LDA predicts that cubic LaAlO3 (Pm-3m) (+1% biaxial strain in the (001) plane) has a strain energy per atom of 2.463 meV per atom and an average in-plane stress (σ_xx + σ_yy)/2 (tensile > 0) of 4.123 GPa.

EAM (force field) gives C14 Laves phase TaCo2 (biaxially strained by -0.5% in the (0001) plane) a strain energy per atom of 0.586 meV per atom and an average in-plane stress (σ_xx + σ_yy)/2 (tensile > 0) of -1.498 GPa.

r2SCAN+D3(BJ)-ATM predicts that D019 Ti3Al (+2.4% (10-10) biaxial strain, out-of-plane dimension fixed) has a strain energy per atom of 16.58 meV per atom and an average in-plane stress (σ_xx + σ_yy)/2 (tensile > 0) of 6.463 GPa.

PET-MAD-S 1.6 (machine-learned potential) predicts that B19 MoPt (+0.5% strain applied along the [100] axis) has a strain energy per atom of 0.520 meV per atom and a uniaxial stress σ (positive in tension) of 2.217 GPa.

SOGGA predicts that HgIn4Sb4Se (R3m) (+0.8% uniaxial strain along [11-20]) has a strain energy per atom of 0.265 meV per atom and a uniaxial stress σ (positive in tension) of 0.367 GPa.

PBEsol gives CsRbBrI (P4/mmm, No. 123) (-3% strain applied along the [100] axis) a strain energy per atom of 1.306 meV per atom and a uniaxial stress σ (positive in tension) of -0.259 GPa.

r2SCAN+SOC gives W3Au (Pm-3n, No. 223) (-0.8% strain applied along the [111] axis) a strain energy per atom of 0.256 meV per atom and a uniaxial stress σ (positive in tension) of -0.651 GPa.

MACE-MPA-0 (machine-learned potential) gives WAlO4 (Cmmm) (+0.75% biaxial strain in the (001) plane) (remark: doubtful: it relaxed to a cell whose proportions differ from the given one's by over 8%) a strain energy per atom of 1.306 meV per atom and an average in-plane stress (σ_xx + σ_yy)/2 (tensile > 0) of 2.584 GPa.

HSE06 gives Mg4WTe3O16 (C2) (-3% biaxial strain in the (001) plane, other dimensions held) (remark: doubtful: two programs disagree under PBEsol) a strain energy per atom of 22.77 meV per atom.

CHGNet 0.3.0 (machine-learned potential) predicts that ZrTa4Mo (Amm2, No. 38) (+3% (010) biaxial strain, out-of-plane dimension fixed) has a strain energy per atom of 37.29 meV per atom and an average in-plane stress (σ_xx + σ_yy)/2 (tensile > 0) of 10.01 GPa.

HSE06 predicts that Nb2MoO8 (Cmm2, No. 35) (biaxially strained by +3% in the (001) plane) (remark: doubtful: two programs disagree under PBEsol) has a strain energy per atom of 37.10 meV per atom.

r2SCAN predicts that BaAg2SiSe2Te2 (Fmm2) (+1% uniaxial strain along [001]) has a strain energy per atom of 0.186 meV per atom and a uniaxial stress σ (positive in tension) of 0.230 GPa.

MACE-MPA-0 (machine-learned potential) predicts that Sr4ZnCdSi4O2S12 (P-4, No. 81) (under uniaxial strain of +3% in the [100] direction, other dimensions fixed) has a strain energy per atom of 4.658 meV per atom and a uniaxial stress σ (positive in tension) of 2.070 GPa.

vdW-DF-C09 gives ZrSnSe2S2 (P-4, No. 81) (biaxially strained by +2.4% in the (110) plane) a strain energy per atom of 4.359 meV per atom and an average in-plane stress (σ_xx + σ_yy)/2 (tensile > 0) of 1.060 GPa.

PBEsol gives CaInAlSe4 (I-4, No. 82) (biaxially strained by +1% in the (100) plane) a strain energy per atom of 0.718 meV per atom and an average in-plane stress (σ_xx + σ_yy)/2 (tensile > 0) of 0.450 GPa.

SevenNet-0 (machine-learned potential) predicts that Co9B2Ge4 (I-42m) (+4.5% uniaxial strain along [001], other dimensions held) has a strain energy per atom of 14.96 meV per atom and a uniaxial stress σ (positive in tension) of 9.414 GPa.

r2SCAN gives B2 AgCd (biaxially strained by +2.25% in the (001) plane) (remark: doubtful) a strain energy per atom of 1.745 meV per atom.

PET-MAD-S 1.6 (machine-learned potential) predicts that InGaO3 (P6_1, No. 169) (-1% strain applied along the [0001] axis) has a strain energy per atom of 0.401 meV per atom and a uniaxial stress σ (positive in tension) of -0.802 GPa.

MACE-MPA-0 (machine-learned potential) gives Co2Pd2Cu3 (Imm2) (+2% uniaxial strain along [100]) a strain energy per atom of 2.235 meV per atom and a uniaxial stress σ (positive in tension) of 2.701 GPa.

GFN1-xTB (tight binding) gives Bi3SbSe2Te4 (Pm, No. 6) (biaxially strained by -1% in the (010) plane) a strain energy per atom of 1.960 meV per atom and an average in-plane stress (σ_xx + σ_yy)/2 (tensile > 0) of -1.171 GPa.

PET-OMat-S (machine-learned potential) gives LuSeO3F (P-1) (-1% biaxial strain in the (001) plane) (remark: doubtful) a strain energy per atom of 1.182 meV per atom and an average in-plane stress (σ_xx + σ_yy)/2 (tensile > 0) of -1.173 GPa.

PET-OMat-S (machine-learned potential) gives RuIrNi2Al4 (Pmm2, No. 25) (+2.25% (001) biaxial strain, out-of-plane dimension fixed) a strain energy per atom of 16.59 meV per atom and an average in-plane stress (σ_xx + σ_yy)/2 (tensile > 0) of 8.631 GPa.

rev-vdW-DF2 gives TlGaSSe (P3m1, No. 156) (under uniaxial strain of +2.25% in the [1-100] direction, other dimensions fixed) a strain energy per atom of 2.477 meV per atom and a uniaxial stress σ (positive in tension) of 1.445 GPa.

PBEsol gives BeCd3Te4 (I-42m, No. 121) ([100]–[001] shear strain: +3.38%) a strain energy per atom of 2.700 meV per atom and a tangential stress of 0.841 GPa.

SevenNet-0+D3(BJ) (machine-learned potential) predicts that AgCd2GaSe4 (Cm, No. 8) (biaxially strained by +1% in the (010) plane) has a strain energy per atom of 0.931 meV per atom and an average in-plane stress (σ_xx + σ_yy)/2 (tensile > 0) of 0.569 GPa.

PBEsol gives LaRhPdSbAs (P4/nmm, No. 129) (biaxially strained by -1.5% in the (001) plane) a strain energy per atom of 5.478 meV per atom and an average in-plane stress (σ_xx + σ_yy)/2 (tensile > 0) of -2.599 GPa.

PET-OMat-S (machine-learned potential) predicts that Sc4Pt3Zn (P4/mmm, No. 123) (biaxially strained by -0.8% in the (001) plane) has a strain energy per atom of 1.104 meV per atom and an average in-plane stress (σ_xx + σ_yy)/2 (tensile > 0) of -1.196 GPa.

PET-OMAD-S (machine-learned potential) predicts that double perovskite NaLa2TaO6 (biaxially strained by -1% in the (001) plane) has a strain energy per atom of 1.505 meV per atom and an average in-plane stress (σ_xx + σ_yy)/2 (tensile > 0) of -1.770 GPa.

r2SCAN+D3(BJ) gives ordered SnS1.2Te0.8 (P3m1, No. 156) (biaxially strained by +0.8% in the (0001) plane) (remark: doubtful) a strain energy per atom of 1.094 meV per atom.

MS1 gives zinc-blende HgS (biaxially strained by +0.75% in the (001) plane) a strain energy per atom of 0.313 meV per atom and an average in-plane stress (σ_xx + σ_yy)/2 (tensile > 0) of 0.316 GPa.

PET-MAD-S 1.6+D3(BJ) (machine-learned potential) predicts that ordered In0.4Al0.6N (C2/m, No. 12) (+2% (001) biaxial strain, out-of-plane dimension fixed) has a strain energy per atom of 13.59 meV per atom and an average in-plane stress (σ_xx + σ_yy)/2 (tensile > 0) of 10.26 GPa.

rigid-ion Morse (force field) predicts that LiAlSiGeO6 (P2) (-0.5% biaxial strain in the (010) plane) has a strain energy per atom of 0.235 meV per atom and an average in-plane stress (σ_xx + σ_yy)/2 (tensile > 0) of -0.550 GPa.